Task: estimate the r2SCAN+rVV10 result for Fe2FrSe3 [Cmcm].
Answer: minimum iron–selenium bond distance d_min 2.34 Å and minimum francium–selenium bond distance d_min 3.74 Å

Task: estimate the r²SCAN result for Np2CeCa3P6 [C2/m].
Answer: net magnetization 0.50 μ_B/atom